Task: estimate the GGA-PBEsol result for wurtzite AlN alloyed with Ca and Si at 8.33% and 8.33% of the cation sites, respectively ((0001) film, biaxial strain ε = -1%, one Al40Ca4Si4N48 quasirandom cell, no domain walls) (remark: not checked against measurements).
Answer: elastic constant C11 346 GPa, elastic constant C12 140 GPa, elastic constant C13 111 GPa, elastic constant C33 331 GPa and elastic constant C44 91 GPa

Task: estimate the r²SCAN+rVV10 result for a pseudomorphic Cu film on Al(111) (overlayer coverage Θ = 1 monolayer).
Answer: work function 4.69 eV, shortest distance from the first layer to substrate Al 2.51 Å, magnitude of the top layer's Hirshfeld spin moment per atom 0.00 μB and top layer's d-band centre relative to the Fermi level -2.80 eV

Q: What does GGA-PBEsol give for a single Cu adatom on Ta(110) under 3% of biaxial tension (remark: not checked against measurements)?
A: The hopping diffusion barrier in the easiest direction is 0.358 eV.

Q: What does transition-state theory on rev-vdW-DF2//r²SCAN+rVV10 give for the reaction N-Ta(NtBu)(NEt2)2* + NH3 → N-Ta(NtBu)(NH2)(NEt2)* + HNEt2 (co-reactant's ligand exchange; following N-H* + Ta(NtBu)(NEt2)3 → N-Ta(NtBu)(NEt2)2* + HNEt2; the grafted Ta is bonded to one NH of the surface) on β-Si3N4(0001) surface with 6.0 NH2/nm² and 6.0 NH/nm² (1.50 nm² simulation cell) (remark: r2SCAN+rVV10 missed its lab check on barriers)?
A: The log10 of the rate constant of crossing the barrier in s⁻¹ (from the adsorbed state, 300 °C) is 5.6 and the log10 of the rate constant of crossing the barrier in s⁻¹ (from the adsorbed state, 400 °C) is 6.8.

Task: estimate the HSE06 + Boltzmann transport with a constant mean free path result for Ru2Al3 [I4/mmm, tetragonal] (r2SCAN-relaxed structure) (remark: not checked against measurements).
Answer: transverse orbital magnetoresistance Δρ/ρ (averaged over three axes, with field times mean free path at 100 T nm) 0.67 %, transverse orbital magnetoresistance Δρ/ρ (averaged over three axes, with field times mean free path at 1000 T nm) 25 %, longitudinal orbital magnetoresistance Δρ/ρ (averaged over three axes, with field times mean free path at 100 T nm) 0.14 % and longitudinal orbital magnetoresistance Δρ/ρ (averaged over three axes, with field times mean free path at 1000 T nm) 7.0 %

Task: estimate the DD-r²SCAN result for the hydrogen–nitrogen complex (H_i–N_i) in 4H-carborundum (spin state with total moment 1 μB for defect charge +1 and 0 μB for defect charge 0) (remark: such values missed their lab check).
Answer: vertical emission energy if radiative (electron capture at charge +1) 2.23 eV, vertical photoionization energy (electron release from charge 0) 3.23 eV, vertical emission energy if radiative (hole capture at charge 0) 0.27 eV and vertical photoionization energy (hole release from charge +1) 1.28 eV

Q: What does r²SCAN with a full core hole give for an O atom (neighbours In at 2.07 Å (which has 4 O), In at 2.13 Å (4 O), In at 2.26 Å (5 O), In at 2.29 Å (5 O); 3.95 Å from the defect) at an O vacancy (charge +2; the missing O was bonded to 4 In; nearest metals In at 2.2 Å, In at 2.3 Å, In at 2.3 Å, In at 2.7 Å and In at 3.6 Å) in amorphous In2O3 (1 eV line broadening, absolute energy scale set by the measured peak of ZnO) (remark: such values missed their lab check; a learned potential made the glass; includes a lasting rearrangement of the glass)?
A: The onset of the O K-edge absorption (where the cross-section reaches 0.25 Mb) is 531.72 eV, the centroid of the O K-edge absorption (over 528 to 548 eV) is 538.06 eV, the peak energy of the O K-edge absorption (1st of 2 peaks) is 533.2 eV and the peak energy of the O K-edge absorption (2nd of 2 peaks) is 538.3 eV.

Q: What does ωB97M-V//ωB97X-D3(BJ) give for gaseous CoI(CO)2 (name: dicarbonyliodocobalt) (remark: spin-contaminated; lacks the spin-orbit correction)?
A: The I 5p share of the orbital emptied by vertical ionization is 83 %, the Co 3d share of the orbital emptied by vertical ionization is 13 % and the root-mean-square radius of the orbital emptied by vertical ionization is 1.7 Å.

Q: What does RPBE//r²SCAN+rVV10 give for the etch step (*O)SiCl3 + HCl(g) + H2O(g) → *OH + H2O(g) + SiCl4(g) (HCl breaking the last Si-O back bond, with H2O as the proton's relay; once the site has reacted with 1 HCl) on OH-terminated α-quartz SiO2(0001) (geminal silanols, 9.7 OH/nm²) (lateral cell size: 1.44 nm²) (remark: not checked against measurements; a lower adsorbed state, with the proton already passed, may exist)?
A: The co-adsorption energy of both molecules before reaction (negative if bound) is -0.42 eV.

Q: What does r²SCAN give for an O atom (bonded to 2 In and 1 Zn; 2.15 Å from the defect) at interstitial H (charge +1; as a hydroxyl; nearest metals Zn at 2.4 Å, Zn at 2.5 Å, In at 2.6 Å, In at 2.8 Å and Ga at 3.3 Å) in amorphous InGaZnO4 cooled from the melt at 3 K/ps (remark: such values missed their lab check; a learned potential made the glass)?
A: The quadrupole coupling C_Q of ¹⁷O is 6.00 MHz and the field-gradient asymmetry η is 0.35.

Q: What does rev-vdW-DF2 give for CCHCHC* on O-precovered Rh(111), 6.0 O nm⁻² (periodic surface cell of 1.01 square nanometres)?
A: The shortest bond from adsorbate C to surface Rh is 1.95 Å, the longest C-C bond length within the adsorbate is 1.46 Å and the C-H bond length within the adsorbate is 1.09 Å.

Task: estimate the RPBE//rev-vdW-DF2 result for HCOOH(ads) → HCOO(ads) + H(ads) on the Ru(10-15) surface (remark: not checked against measurements).
Answer: reaction energy (each species adsorbed separately) -1.34 eV

Task: estimate the r²SCAN result for interstitial N at the coincidence interface of tetragonal MoSi2(110) with N-terminated WC-type TaN(0001) (preferred interstitial site, one solute in every 0.71 nm², 4:9 surface cells coincident, 0.1° twist, TaN lattice strained by 2.8% and 2.5%) (remark: not checked against measurements; an idealized interface, with no sites tried inside the TaN).
Answer: segregation energy from an interstitial site in bulk MoSi2 (negative if bound) -3.67 eV

Q: What does PBE0-D3(BJ) on r²SCAN+rVV10 geometries give for one HF molecule in hydrogenated amorphous silicon carbonitride (SiCN:H) with 39% H (modelled as Si36N22C28H54) (at one cell's lowest site, centred 2.25 Å from the nearest atom of the undisturbed glass, closest contact H to N 1.53 Å) (remark: not checked against measurements; the glass is a bond-switching model; for the intact gas, which may also react with the glass)?
A: The solution energy (from the free gas, negative if bound) is -0.70 eV.

Task: estimate the r²SCAN+rVV10 result for Sb5 cluster adsorbed on Si(111) with 1 ML H (H to top Si atom ratio of 1:1) (most stable of the structures adsorbed flat).
Answer: shortest Sb-Sb distance within the cluster 2.66 Å, shortest distance to a surface H atom 3.06 Å, net Bader charge on the cluster 0.08 e, net Hirshfeld spin moment on the cluster 0.9 μB and adhesion energy against the free cluster frozen in this shape (positive if bound) 0.60 eV

Q: What does scalar-relativistic Hartree-Fock give for an isolated pair of neutral Fe atoms (lowest electronic state found, relative to the separate atoms) (remark: not checked against measurements)?
A: The interaction energy (0.6 Å apart) is 564.1 eV, the interaction energy (0.7 Å apart) is 307.1 eV, the interaction energy (0.8 Å apart) is 178.8 eV, the interaction energy (0.9 Å apart) is 108.3 eV, the interaction energy (1 Å apart) is 67.40 eV and the interaction energy (1.1 Å apart) is 44.23 eV.

Task: estimate the ωB97M-V//ωB97X-D3(BJ) result for the gas-phase reaction HF + Si(NH2)4 → NH3 + SiF(NH2)3 (second reactant: a molecular model of an amino group; surface modeled: silicon nitride) (remark: not checked against measurements).
Answer: reaction enthalpy at 298 K -93.0 kJ/mol, Gibbs energy of reaction at 100 °C and 1 bar -102.7 kJ/mol, Gibbs energy of reaction at 200 °C and 1 bar -105.0 kJ/mol, Gibbs energy of reaction at 300 °C and 1 bar -107.0 kJ/mol and Gibbs energy of reaction at 400 °C and 1 bar -108.9 kJ/mol

Task: estimate the HSE result for Cu on Hf's site in monoclinic HfO2 [P21/c] (net spin 1 μB at charge -2 and 0 μB at charge -3).
Answer: mass-weighted displacement ΔQ between the charge states (-2/-3) 2.38 amu^½ Å and largest displacement of an atom between the charge states (-2/-3) 0.26 Å

Task: estimate the B3LYP-D4/C-PCM result for the aqueous cleavage of the Mo-O bond of MoO2(OH)-OMoO2OH (a cluster model of MoO3) by HO2⁻ (keeping its O-O bond) (3 further explicit waters, etchant at 1 mol/L, a path on which the metal first binds the new group) (remark: this method missed its lab check; the vibrations don't confirm a saddle; the metal has fewer neighbors than in many solids, so may react far more easily than its film; the metal may hold too few waters; ωB97M-V's barriers on metals are below measured ones; forms with a further bridge, which can be much lower, were left out).
Answer: Gibbs energy rise at 25 °C (between the two points that set ωB97M-V's barrier) 64.8 kJ/mol

Q: What does LC-ωPBE-D3(BJ)/SMD//B3LYP-D4 give for the aqueous oxidation of the Al-Sb bond of Al(OH)2(H2O)-SbH2 (a cluster model of AlSb) by H2O2 (3 further explicit waters, etchant at 1 mol/L, multistep oxidation) (remark: this method missed its lab check; includes the metal's uptake of water; the metal may hold too few waters)?
A: The Gibbs energy of the product complex relative to the separated reactants (25 °C) is -429.9 kJ/mol.

Q: What does ωB97M(2)//PBE0-D3(BJ) give for the gas-phase reaction HfF2Cl2 → HfF2Cl + Cl (remark: not checked against measurements)?
A: The bond dissociation enthalpy at 298 K is 505.9 kJ/mol.

Task: estimate the GGA-PBEsol result for the band of the As-H stretch of AsH bonded to three Al (one mode per cell) at the reacting site after the step AsH2C(CH3)3(g) → AsHC(CH3)3* + H* (at two bonded surface atoms (bare Al and bare As)) on clean AlAs(110) (slab model with a cell area of 1.4 nm²) (remark: not checked against measurements; the product may have lower forms; rough, from few k-points).
Answer: infrared intensity (per cell, summed over both in-plane directions) 130 km/mol

Q: What does HISS give for V_S near the a-SiO2/1L-MoS2 interface (1.5 Å into the monolayer MoS2 from interface 1, total charge 0, reaction: the S vacancy + H2 → 2 H on its cations) (remark: one path at one site in one model; not checked against measurements)?
A: The energy of the initial state relative to the neutral site alone and H2 in the gas is -0.05 eV and the energy of the final state relative to the neutral site alone and H2 in the gas is -0.35 eV.

Task: estimate the HSE result for the nitrogen-on-oxygen substitutional defect in amorphous indium-gallium-zinc oxide (In:Ga:Zn molar ratio of 3:2:1) (on the oxygen site formerly bound to gallium at 1.87 Å, zinc at 2.04 and 2.09 Å and indium at 2.10 Å, Fermi energy at the conduction band edge, with respect to ½N2 and ½O2) (remark: a learned potential made the glass; not checked against measurements, and a related check on crystals missed; a single hole may be bound too weakly; one site in one model).
Answer: formation energy (charge 0) 5.13 eV